First-principles data

Calculations on Bi2S2Se [Immm, #71] with WC (remark: doubtful) yield an electron band mass of 0.16 m₀.
With MACE-MPA-0 (machine-learned potential), we obtain for HfPt2Cu [P4/mmm] a wavenumber of the lowest-lying optical phonon at the Brillouin zone centre (negative if imaginary) of 105.2 cm-1.
With PBEsol, we obtain for MgMnNi4Au2N2 [I4/mmm, #139] (remark: not the ground state) a ΔEf of -0.25 eV atom⁻¹.
Calculations on the Ti-Mo-Ru compound TiMo2Ru3 [P4/mmm, #123] (lattice fixed to that of TiTa2Ru3) with r²SCAN+SOC yield an average DOS within approximately ±0.2 eV of the Fermi level of 1.146 states/eV per atom.
Calculations on MgSn5 [P-62m] with HSE06 (remark: doubtful: differences from other cells or methods may come from unequal k-meshes, smearings or other settings) yield an average DOS within approximately ±0.2 eV of the Fermi level of 0.489 states/eV per atom.
With HSE06, we obtain for La2Ni2O3N [Fmmm, #69] a ΔEf of -1.98 eV atom⁻¹.
Calculations on LuHAt2 [P63/mmc] with optB86b-vdW (remark: doubtful: it includes the strain energy of another functional's geometry) yield a ΔEf of -1.09 eV atom⁻¹.
Calculations on barium gadolinium oxide (BaGd2O3) [P-3m1, #164] with MACE-MPA-0 (machine-learned potential) (remark: not the ground state) yield a wavenumber of the lowest-lying optical phonon at the Brillouin zone centre (negative if imaginary) of 63.46 cm-1.
Calculations on the Sc-Cu-Zn compound ScCu2Zn [Fm-3m, #225] with HSE06 yield a calculated VBM–CBM gap of 0.00 eV.
With HSE12s, we obtain for Ti2Nb2C3N [Cmmm, #65] a volume of 10.3 Å3/atom.
Calculations on B2NP [I-42d] (-3.6% biaxial strain in the (001) plane) with PBEsol yield a ΔE vs. the undeformed cell of 40.36 meV atom⁻¹ and an avg. in-plane stress (+ = tension) of -22.18 GPa.
With EV93, we obtain for KH2I [Pmmn, #59] an ε∞ (isotropic average) of 2.197 and a direction-averaged n(0) of 1.482.
Calculations on HfPb2 [P4/nmm] with PBEsol yield a volume of 25.4 Å3/atom.
Calculations on gold bromide (AuBr) [I41/amd, #141] with PBEsol (remark: without LO-TO splitting) yield an ω_max(Γ) of 243 cm-1.
Calculations on La2Co4SiGe3 [Amm2, #38] with PBEsol (remark: doubtful: it relaxed to a cell whose proportions differ from the given one's by over 8%) yield an aggregate compressional wave velocity VP of 5.307 km s⁻¹, a transverse acoustic velocity vT in polycrystalline form of 3.001 km s⁻¹ and an elastic-constant Debye temperature TD of 391.8 K.
Calculations on L10 NiFe [P4/mmm, #123] with r2SCAN (remark: without LO-TO splitting) yield an ω_max(Γ) of 304 cm-1.